amorphous SiOCN with 11% H (modelled as Si40O40N18C10H14), one NH3 molecule, at one cell's lowest site, centred 2.33 Å from the nearest atom of the undisturbed glass, closest contact N to Si 2.01 Å, at rest; r2SCAN+rVV10 (remark: the glass is a bond-switching model); net molecular charge (Bader): 0.06 e; r$_{max}$ (longest bond in the molecule): 1.025 Å; max. glass-atom displacement: 0.26 Å; strain energy of the glass network: 1.06 eV
B- and P-doped silica glass with B:P:Si = 3:2:14 (simulated as Si$_{28}$B$_{6}$P$_{4}$O$_{75}$), one H2O molecule, saddle point at one cell's bottleneck, ring of 7 Si + 1 B + 3 P + 11 O, center 2.12 Å from the closest atom of the pristine glass, closest contact d(H–O) = 1.80 Å; r2SCAN+rVV10 (remark: the glass is a bond-switching model); net molecular charge (Bader): -0.01 e; r$_{max}$ (longest bond in the molecule): 0.975 Å; max. glass-atom displacement: 0.55 Å; strain energy of the glass network: 0.48 eV
amorphous Si$_{36}$N$_{22}$C$_{28}$H$_{54}$ (SiCN:H, [H] = 39 at.%), one H2O molecule, lowest-energy interstitial site of one cell, centre 2.33 Å from the nearest pristine host atom, shortest contact with the host H···N 1.98 Å, static configuration; r2SCAN+rVV10 (remark: the glass is a bond-switching model; for the intact gas, which may also react with the glass); net molecular charge (Bader): -0.02 e; r$_{max}$ (longest bond in the molecule): 0.980 Å; max. glass-atom displacement: 0.12 Å; strain energy of the glass network: 0.03 eV
hydrogenated amorphous silicon nitride (SiN:H) with 20% H (modelled as Si44N62H26), one CO molecule, at one cell's lowest site, centred 2.26 Å from the nearest atom of the undisturbed glass, closest contact C to H 2.28 Å, at rest; r2SCAN+rVV10 (remark: the glass is a bond-switching model; for the intact gas, which may also react with the glass); net molecular charge (Bader): -0.06 e; bond distance within the molecule: 1.141 Å; max. glass-atom displacement: 0.23 Å; strain energy of the glass network: 0.07 eV
SiO$_{2}$ (amorphous), one Cl2 molecule, guest at the saddle point in one glass model's migration bottleneck, inside a ring with 9 Si and 9 O members, centred 2.46 Å from the nearest atom before gas insertion, tightest contact Cl to O 2.85 Å; r2SCAN+rVV10 (remark: a learned potential made the glass); net molecular charge (Bader): 0.01 e; bond distance within the molecule: 1.978 Å; max. glass-atom displacement: 0.37 Å; strain energy of the glass network: 0.22 eV
hydrogenated amorphous carbon (a-C:H, 36 at.% H, C$_{96}$H$_{54}$ cell), one NO molecule, at the transition state in the bottleneck of one simulation cell, centered 1.56 Å from the nearest atom of the unperturbed glass, shortest contact N···H 1.91 Å; r2SCAN+rVV10 (remark: the glass is a bond-switching model; the search can miss sites where the gas takes an electron or reacts; the gas reacts beyond the saddle); net molecular charge (Bader): -0.14 e; guest-to-free-molecule spin moment ratio: 0.94; bond distance within the molecule: 1.176 Å; max. glass-atom displacement: 0.73 Å; strain energy of the glass network: 0.63 eV
porous OSG (SiCOH) network of composition Si$_{27}$C$_{18}$O$_{45}$H$_{54}$ with three Si atoms for every two methyl groups, one triplet O2 molecule, lowest-energy interstitial site of one cell, centre 2.6 Å from the nearest pristine host atom, shortest contact with the host O···H 2.58 Å, static configuration; r2SCAN+rVV10 (remark: the glass is a bond-switching model; the search can miss sites where the gas takes an electron or reacts); net molecular charge (Bader): -0.01 e; guest-to-free-molecule spin moment ratio: 0.99; bond distance within the molecule: 1.225 Å; max. glass-atom displacement: 0.21 Å; strain energy of the glass network: 0.01 eV
HfSiO$_{4}$ (amorphous), one N2 molecule, lowest-energy interstitial site of one cell, centre 3.1 Å from the nearest pristine host atom, shortest contact with the host N···Hf 2.71 Å, static configuration; r2SCAN+rVV10 (remark: a learned potential made the glass; bonds of the glass change); net molecular charge (Bader): -0.01 e; bond distance within the molecule: 1.111 Å; max. glass-atom displacement: 0.78 Å; strain energy of the glass network: 0.08 eV
a-SiOC (9 at.% C, H-free, Si$_{42}$C$_{10}$O$_{64}$ supercell), one CO molecule, guest at the saddle point in one glass model's migration bottleneck, inside a ring with 7 Si and 7 O members, centred 2.31 Å from the nearest atom before gas insertion, tightest contact C to O 2.52 Å; r2SCAN+rVV10 (remark: the glass is a bond-switching model; for the intact gas, which may also react with the glass); net molecular charge (Bader): -0.03 e; bond distance within the molecule: 1.139 Å; max. glass-atom displacement: 0.23 Å; strain energy of the glass network: 0.22 eV
fluorosilicate glass (SiOF) with 7% F (modelled as Si36F8O68), one H2O molecule, at one cell's bottleneck, in a ring of 10 Si and 10 O atoms, centred 2.37 Å from the nearest atom of the undisturbed glass, closest contact H to F 1.80 Å, at the transition state; r2SCAN+rVV10 (remark: the glass is a bond-switching model); net molecular charge (Bader): 0.00 e; r$_{max}$ (longest bond in the molecule): 0.966 Å; max. glass-atom displacement: 0.47 Å; strain energy of the glass network: 0.14 eV
amorphous Al3O3N, one H2 molecule, at one cell's lowest site, centred 2.27 Å from the nearest atom of the undisturbed glass, closest contact H to O 2.07 Å, at rest; r2SCAN+rVV10 (remark: a learned potential made the glass; for the intact gas, which may also react with the glass); net molecular charge (Bader): -0.03 e; bond distance within the molecule: 0.748 Å; max. glass-atom displacement: 0.13 Å; strain energy of the glass network: 0.09 eV
P2O5-SiO2 glass with an atomic ratio Si:P of 8:1 (model composition Si$_{32}$P$_{4}$O$_{74}$), one CO molecule, saddle point at the diffusion bottleneck in one simulation cell, ring of 9 Si + 1 P + 10 O, center 2.22 Å from the nearest unperturbed host atom, closest contact d(C–O) = 2.46 Å; r2SCAN+rVV10 (remark: the glass is a bond-switching model); net molecular charge (Bader): -0.03 e; bond distance within the molecule: 1.139 Å; max. glass-atom displacement: 0.76 Å; strain energy of the glass network: 0.47 eV
carbon-doped oxide (SiCOH) with one CH3 per Si (amorphous Si$_{22}$C$_{22}$O$_{33}$H$_{66}$ model), one CO2 molecule, at the transition state in the bottleneck of one simulation cell, centered 2.23 Å from the nearest atom of the unperturbed glass, shortest contact O···H 2.40 Å; r2SCAN+rVV10 (remark: the glass is a bond-switching model; one of the path's saddles is unconfirmed, so the barrier may be too low); net molecular charge (Bader): -0.02 e; r$_{max}$ (longest bond in the molecule): 1.169 Å; max. glass-atom displacement: 1.20 Å; strain energy of the glass network: 0.11 eV
amorphous SiC:H with a hydrogen content of 42 at.% (simulation cell Si$_{40}$C$_{44}$H$_{60}$), one NH3 molecule, TS structure, migration bottleneck in one model cell, d(center–nearest atom) = 1.47 Å in the pristine glass, shortest contact r(H···H) = 1.58 Å; r2SCAN+rVV10 (remark: the glass is a bond-switching model; a lower path may be missing); net molecular charge (Bader): 0.00 e; r$_{max}$ (longest bond in the molecule): 1.021 Å; max. glass-atom displacement: 0.82 Å; strain energy of the glass network: 1.08 eV
low-k organosilicate glass (SiCOH) with a 1:3 CH3:Si ratio (Si$_{30}$C$_{10}$O$_{55}$H$_{30}$ supercell), one triplet O2 molecule, lowest-energy interstitial site of one cell, centre 2.93 Å from the nearest pristine host atom, shortest contact with the host O···H 2.85 Å, static configuration; r2SCAN+rVV10 (remark: the glass is a bond-switching model; the search can miss sites where the gas takes an electron or reacts); net molecular charge (Bader): -0.02 e; guest-to-free-molecule spin moment ratio: 0.99; bond distance within the molecule: 1.224 Å; max. glass-atom displacement: 0.15 Å; strain energy of the glass network: 0.00 eV
a-SiBCN containing 8 at.% H (Si$_{28}$B$_{24}$N$_{54}$C$_{8}$H$_{10}$ cell), one HF molecule, at the transition state in the bottleneck of one simulation cell, centered 2.46 Å from the nearest atom of the unperturbed glass, shortest contact H···C 1.97 Å; r2SCAN+rVV10 (remark: the glass is a bond-switching model; for the intact gas, which may also react with the glass; the gas reacts beyond the saddle); net molecular charge (Bader): -0.09 e; bond distance within the molecule: 0.961 Å; max. glass-atom displacement: 0.63 Å; strain energy of the glass network: 0.18 eV